First-principles data

2H-tungsten diselenide in No. 194, nitrogen-nitrogen pair (N_{Se}–N_{Se}), 2H polytype, at the measured lattice, charge 0, Cs symmetry, local vibrational mode: the 3rd highest of 8, shared by the defect's N and N
functional: r2SCAN
KE(N)/KE(mode) for one of the defect's two N atoms: 0.69
fraction of the mode's kinetic energy on the other of the two defect N atoms: 0.27
polar angle θ of the displacement relative to c (one N of the two in the defect): 58 deg

hafnium oxide in No. 29, tantalum-yttrium pair (Ta_{Hf}–Y_{Hf}), charge +1, spin 1/2, about C1 symmetry, nucleus: O with 3 Hf at 2.05 to 2.28 Å, 2.38 Å from the atom with the most spin
functional: r2SCAN on HSE06 geometries
remark: the electron may be partly the host's own
¹⁷O NQCC: -4.22 MHz
site spin magnetisation (Voronoi-cell integration): 0.273 electrons

amorphous Ga-Zn oxide (Ga:Zn = 1:5), O atom (bonded to 1 Ga and 2 Zn at 1.81 to 1.98 Å), defect-free, quenched sample 6
functional: r2SCAN with semicore states
remark: such values missed their lab check; a learned potential made the glass
nuclear quadrupole coupling constant C_Q of ¹⁷O: 3.89 MHz

P63mc GaN containing 2.7×10²¹ cm⁻³ of Sn_N substitutional defects (6.25% of N sites), periodically doped with neutral impurities, r2SCAN cell parameters from before doping, excluding SOC
functional: HSE06 on r2SCAN geometries
remark: not checked against measurements
theoretical centre of gravity of the lowest minority-spin impurity band in the gap above the valence-band edge: 1.40 eV
theoretical lower edge of the lowest minority-spin in-gap impurity band relative to the VBM: 1.08 eV
theoretical top of the lowest minority-spin impurity band in the gap above the valence band edge: 1.47 eV
lowest in-gap impurity-band occupancy (minority spin): 100 %
Sn-projected weight of the lowest spin-minority gap impurity band: 36 %
proportion of the lowest in-gap impurity band localised on the neighbours of Sn (minority spin): 31 %

a Ge dangling bond (backed by three O) near the interface of GeO2 on Ge(110), 2.0 Å into the amorphous GeO2 from interface 2, total charge 0, reaction: Ge• + H2 → Ge-H + H
functional: RPBE
remark: one path at one site in one model; an end point may not be fully relaxed; the end is hardly a minimum; not checked against measurements
reverse energy barrier: 0.04 eV
ΔE_rxn: 1.49 eV

rutile-type TiO2(110) fluorinated to 5.2 terminal F and 5.2 bridging F per square nanometer, etch step *TiF + HF(g) → *TiF-F + H (on 1 O) (HF splitting its H-F bond), simulation cell with a 1.15 nm² cross-section parallel to the surface
functional: r2SCAN+rVV10
remark: sensitive to the slab's thickness; the surface is metastable, as it has a lower form
new Ti–F bond length in the product: 1.79 Å

the reaction CoCp(CO)2* → Co(cyclo[CCHCHCHCH])(CO)2* + H* on Si-terminated CoSi2(111) precovered with 3.4 (Cp) per nm², 1.49 nm² cell
functional: RPBE//rev-vdW-DF2
remark: the barrier may be far too high, as the path may not begin at the reactant's lowest pose; the surface itself rearranges; the layer rearranges into a higher form than its reference, and a lower one may exist; the search may have missed a lower arrangement of the layer
energy of the activated complex relative to the reactant in the gas phase: 3.92 eV

single Mg adatom on the Ag(111) surface, unreacted with the surface
functional: RPBE
remark: the same calculation in r2SCAN+rVV10 missed its lab check
−E_ads, relative to the free atom (positive for stable adsorption): 0.89 eV

S-on-Si substitution near the interface of HfO2/SiO2 on Si0.75Ge0.25(001) coherently strained to Si, distance into Si0.75Ge0.25 from interface 1: 2.5 Å (upper (001) face of Si0.75Ge0.25, SiO2 overlayer)
functional: r2SCAN
remark: one site in one model; includes a wider rearrangement of the stack; the same calculation in HSE06 missed its lab check
thermodynamic charge transition level ε(+1/0) referenced to the Si0.75Ge0.25 valence band maximum: 0.45 eV

PDMAT precursor on a clean Al(111) surface, undissociated, 0.91 molecules/nm²
functional: r2SCAN+rVV10
remark: some Bader basins are ill defined
Bader net charge on the adsorbed molecule or its fragments: -0.07 e

surface of amorphous InGaZnO4, initially bare, with 7.7 HCl per nm² added, recoil ejection of GaCl from the surface, kick along the outward normal to the group GaCl as a whole with ligands that it shared with its neighbours, which has 3 Ga-O, 1 Ga-Cl and 1 Cl-Zn bonds to the surface and whose Ga lies 4.11 Å below the highest atom, 1.16 nm² cell at 0 K
functional: r2SCAN
remark: a learned potential made the glass; on a coarse k-mesh that may miss the band edges
theoretical slab band gap before the recoil: 2.36 eV

trimolybdenum silicide in No. 223, sodium diffusion by exchange with a vacancy, at a Mo lattice site with a paired Mo vacancy, rich limits bounded by the pure elements or by spontaneously forming vacancies, no competing compounds included
functional: RPBE on r2SCAN geometries
remark: the same calculation in r2SCAN missed its lab check; diffusion in real samples may be far faster
diffusion activation energy at the equilibrium vacancy concentration under Mo-rich conditions: 4.29 eV
diffusion activation energy at the equilibrium vacancy concentration under Si-rich conditions: 3.88 eV